Calculated properties

crystal  symmetry  case  method  remark  result
TiN  Fm-3m  ordered alloy with Si on 1 of 8 N sites, neutral Ti8N7Si cell of symmetry Fm-3m, in tension along [100], other stresses relaxed  DFT-r2SCAN  -  relative change in volume ΔV/V_0 under 1% tensile strain 0.6 %; relative change in volume ΔV/V_0 under 2.5% tensile strain 1.6 %; relative change in volume ΔV/V_0 under 5% tensile strain 3.3 %; relative change in volume ΔV/V_0 under 7.5% tensile strain 4.9 %; relative change in volume ΔV/V_0 under 10% tensile strain 6.6 %; relative change in volume ΔV/V_0 under 12.5% tensile strain 8.4 %
gas-phase TS for protolytic formation of TiCl2F2 from TiCl3F and HF with release of HCl  -  along the singlet reaction coordinate  ωB97X-D3(BJ)  -  d(Ti–Cl) of the breaking bond 2.51 Å; Mayer bond order for the Ti-Cl bond being cleaved 0.62; d(H–F) of the breaking bond 1.17 Å; Mayer bond order for the H-F bond being cleaved 0.41; forming Ti–F bond length 1.98 Å; Mayer bond order (MBO) of the Ti–F bond being formed 0.51
α-MoO3(010) (initially bare) at a coverage of 5.4 HCl/nm²  -  periodic surface cell, 1.29 nm² in area  RPBE//r2SCAN+rVV10  a rebuilt layer, which a real surface needn't reach; the slab may be too thin  shift of the vacuum level from the unmodified surface, relative to the potential deep in the slab -0.40 eV
CH3CH2CHC* → CH3CHCHC* + H*, Al/Cu-terminated η2-CuAl(001), axes b < c < a  -  -  harmonic transition-state theory on rev-vdW-DF2  this method missed its lab check on barriers  log₁₀ of the forward rate constant k_f (s⁻¹) at 200 °C 2.9; log₁₀ of the forward rate constant k_f (s⁻¹) at 300 °C 4.6; log₁₀ of the forward rate constant k_f (s⁻¹) at 400 °C 5.8; log₁₀(k_−1/s⁻¹), reverse step, per site with θ = 1 for each reacting adsorbate, T = 300 °C 5.0
Ta2N (ditantalum nitride)  P-31m  vacancy-mediated potassium diffusion, substituting for Ta, as a complex with a vacant Ta site  PBEsol on r2SCAN geometries  the same calculation in r2SCAN missed its lab check  Q at fixed vacancy concentration 3.58 eV
amorphous In-Ga-Zn oxide (In:Ga:Zn = 10:1:1)  -  Zn atom (bonded to 4 O; 3.76 Å from the defect) at an O vacancy holding one H (charge -1; as H on metal; the missing O was bonded to 4 In; nearest metals In at 2.0 Å, In at 2.4 Å, Zn at 2.6 Å, In at 2.8 Å and In at 2.8 Å)  LAK on r2SCAN geometries  such values missed their lab check; a learned potential made the glass; it may ionize in a larger cell; metals trap two of the electrons, and in HSE06 such forms are almost never as stable as charge +1; includes a lasting rearrangement of the glass; the sign means little, as η is near 1  ⁶⁷Zn quadrupolar coupling constant C_Q 6.2 MHz
Ru (ruthenium)  P6_3/mmc  Cu randomly substituted for Ru, N_defects/N_sites = 12.0/100  DFT-PBEsol  -  N(E_F) 0.86 states/(eV atom)
perovskite BaTiO3 with 1 Zn substituting for Ti and 1 O vacancy per 8 formula units  -  lowest-energy configuration found, relaxed to zero stress, space group Cm  DFT-PBEsol  not checked against measurements  lowest Γ-point optical phonon frequency (39-atom cell, no LO-TO splitting) 92 cm-1; highest optic-mode wavenumber at the Brillouin-zone centre (cell of 39 atoms, LO–TO splitting omitted) 834 cm-1